First-principles data

According to HSE06, Ag2VO2(AsO4) in P-1 has a computed energy gap of 2.9 eV.

At the HSE06 level, Pr2GeS in P4/mmm (remark: 4f levels left out) shows a computed energy gap of 0.0 eV.

According to r2SCAN+rVV10, Ba₂Ge₂OSc₂ in I4/mmm, #139 has a computed energy gap of 0.0 eV.

At the G0W0 with spin-orbit coupling level, GaMg₂N₄P in Pmn2₁, #31 shows a computed energy gap of 4.6 eV.

At the HSE06 level, Lu₃O₇Sb in Cmcm, #63 shows a computed energy gap of 4.6 eV.

At the G0W0 with spin-orbit coupling level, GaLaO₆Te in P-31c, #163 shows a computed energy gap of 6.1 eV.

According to HSE06, Cu₃Ga₃Se₂Te₄ in C2, #5 has a computed energy gap of 1.3 eV.

According to HSE06, Ca₂O₄Zr in Pbca, #61 has a computed energy gap of 5.5 eV.

At the HSE06 level, Be₇CaCd₂₄O₃₂ in Cm, #8 shows a computed energy gap of 1.9 eV.

According to HSE06, As₂₆Ga₂₇N in P1, #1 has a computed energy gap of 1.1 eV.

According to HSE06, half-Heusler BiNiSc has a computed energy gap of 0.3 eV.

According to r²SCAN, O₇SeTe₂ in Pmn2₁, #31 has a computed energy gap of 3.6 eV.